DFT results

[r2SCAN + spin-orbit coupling] MgSnTeO6 (P321, trigonal), holes (remark: The holes are so heavy that they may hop rather than move in bands, which the calculation assumes): S at carrier concentration 1e+18 cm⁻³ and T = 900 K = 875 μV/K, S at carrier concentration 1e+19 cm⁻³ and T = 900 K = 677 μV/K, S at carrier concentration 1e+20 cm⁻³ and T = 900 K = 478 μV/K, S at carrier concentration 1e+21 cm⁻³ and T = 900 K = 279 μV/K